DFT results

HSE06 ΔSCF on r2SCAN geometries gives an O atom (of a hydroxyl; neighbours Zn at 1.95 Å (which has 4 O), In at 2.11 Å (6 O), In at 2.41 Å (6 O); H at 0.979 Å; 0.98 Å from the defect) at interstitial H (charge +1; as a hydroxyl; nearest metals Zn at 2.3 Å, Zn at 2.5 Å, In at 2.5 Å, In at 2.6 Å and In at 2.8 Å) in glassy InGaZnO4 (remark: a learned potential made the glass; without the cell's charged background, about 0.2 eV higher per unit of positive charge) a core-level O 1s binding-energy shift (relative to its element's mean in the defect-free film) of 1.06 eV.